Calculated properties

1. Si(110):H (1 H per top Si), etch step (*Si)(*SiH)2SiH + NH3(g) → (*Si)(*SiH)SiH(NH2) + *SiH2 (NH3 breaking the Si-Si chain bond), cell area 1.25 nm²: RPBE//r²SCAN+rVV10 (remark: r2SCAN+rVV10 missed its lab check on barriers) barrier height ΔE‡ above the adsorbed pre-reaction complex 2.14 eV, TS energy relative to isolated reactants 2.21 eV, Ea (reverse) 0.99 eV, overall barrier height (largest energy of any state relative to any preceding state) 2.21 eV
2. methylated amorphous SiO2 (a model of SiOCH), with 2.8 Si-CH3 and 1.4 OH per nm², reaction O-[C3H9Si]* + Ru(acac)3 → O-Ru(acac)2* + [C3H9Si]acac (Ru(acac)3 = tris(acetylacetonato)ruthenium) at a full inhibitor layer of (dimethylamino)trimethylsilane (bound by SiMe3(NMe2) + H* → SiC3H9* + C2H7N; 0.7 per nm²), 1.45 nm² cell: rev-vdW-DF2//r²SCAN+rVV10 (remark: not checked against measurements; a higher saddle may lie on the way; crowded by its periodic images; from a constrained structure, not a true saddle; one patch of a glass that a learned potential made; the slab may have a lower form) barrier height measured from the adsorbed state 2.91 eV
3. Si(001)-2x1:Cl, reaction P(SiH3)3(g) + Cl* → P(SiH3)2* + SiH3Cl(g) (exchange with a surface group; the two bonds swap partners) at a surface Ge atom next to Ge, 2.36 nm² supercell: ωB97M-V//r²SCAN+rVV10 with a CCSD(T) cluster correction (remark: not checked against measurements) ΔE‡ (from the adsorbed state) 0.87 eV, ETS relative to separated reactants 0.48 eV, reverse barrier from the adsorbed products 0.83 eV